First-principles data

Task: estimate the MACE-MPA-0 (machine-learned potential) result for RuCu8 [I4/mmm].
Answer: arithmetic mean of the Voigt and Reuss shear moduli 52.37 GPa, aggregate Young's modulus Y (VRH) 140.2 GPa, elastic stiffness constant C11 233.8 GPa, elastic stiffness constant C12 77.52 GPa, elastic stiffness constant C13 129.0 GPa and elastic stiffness constant C33 166.6 GPa

Q: What does MS1 give for the S(P) defect in hexagonal PPb3Zr5 [P6_3/mcm, no. 193] (1 in 4) (remark: doubtful: it includes the strain energy of another functional's geometry)?
A: The energy of substitution is -0.3 eV.

Q: What does HSE give for a neutral Zn vacancy (5-fold site) in Sr2Zn3Ga4Si [P-4m2] (30-atom cell)?
A: The density of states within about 0.4 eV of the Fermi energy is 0.303 states/eV per atom.

Task: estimate the N12 result for monoclinic F6SrZn2(010) surface [C2/m, no. 12] (4.0 Å film).
Answer: electron affinity χ 2.9 eV

Q: What does GGA-PBEsol give for the neutral V(Ti) defect (site 3 of 4) in triclinic Se5Ti3 [P-1, no. 2] (32-atom cell)?
A: The density of states within about 0.4 eV of the Fermi energy is 0.508 states/eV per atom.

Task: estimate the LDA result for tetragonal CaNbRh2(110) surface [P4/mmm, no. 123] (11.1 Å film).
Answer: density of states within about 0.2 eV of the Fermi energy 0.802 states/eV per atom

Task: estimate the HSE result for the (100) surface of LaMn2SiN [Cmcm] (5.7 Å film) (remark: not the ground state).
Answer: net magnetization 1.3 μB per atom

Q: What does r²SCAN give for trigonal Ca3STe2(11-20) surface [P-3m1, no. 164] (6.4 Å film)?
A: The ionisation energy is 4.2 eV.

Q: What does r2SCAN+SOC give for rhombohedral HfN2Y [R-3m, no. 166]?
A: The density of states within about 0.2 eV of the Fermi energy is 0.213 states/eV per atom and the mean carrier speed at the Fermi energy is 9.110 10⁵ m/s.

Task: estimate the r²SCAN result for monoclinic Ba5Ca5Sr2 [C2/m, no. 12].
Answer: density of states within about 0.4 eV of the Fermi energy 1.397 states/eV per atom

Q: What does rev-vdW-DF2 give for trigonal Ag2Pt7 [P-31m, no. 162]?
A: The density of states within about 0.2 eV of the Fermi energy is 1.175 states/eV per atom.

Q: What does MACE-MPA-0 (machine-learned potential) give for the Ag(Pt) defect (site 2 of 4) in tetragonal PdPt9Ti2 [P4/mmm, no. 123] (1 in 18)?
A: The energy of substitution is 1.2 eV.

Task: estimate the GGA-PBEsol result for tetragonal Ba3IrO7(100) surface [P4/mbm, no. 127] (7.8 Å film).
Answer: work function φ 4.7 eV

Task: estimate the LDA result for a nanosheet of MoS4W.
Answer: ionisation energy 6.1 eV

Task: estimate the GGA-PBEsol result for the neutral Sn(Si) defect (site 5 of 7) in trigonal Ge4Si7Sn [P3m1, no. 156] (36-atom cell, from the pure elements).
Answer: formation energy E_f 0.2 eV

Task: estimate the TASK result for tetragonal InNb5(110) surface [P4/mmm, no. 123] (9.6 Å film).
Answer: work function φ 4.2 eV